| formula | system | functional | remark | energy barrier for polarization reversal [meV per formula unit] | energy of the switched state referenced to the as-built state, dopants staying on the same sites [meV per formula unit] | ferroelectric polarization P$_{s}$ along c, half of the total reversal 2P_s [μC cm⁻²] |
|---|---|---|---|---|---|---|
| polar Pca2₁ Hf$_{0.5}$Zr$_{0.5}$O$_{2}$ containing La on 6.25% of cation sites together with compensating O-site vacancies on 1.56% of O sites | biaxially strained (+2%) (001) film, single Hf$_{15}$Zr$_{15}$La$_{2}$O$_{63}$ SQS, coherent polarization reversal, O-crossing path through Pbcm (cation planes traversed) | DFT-LDA | not checked against measurements | 135.8 | 5.9 | 66.9 |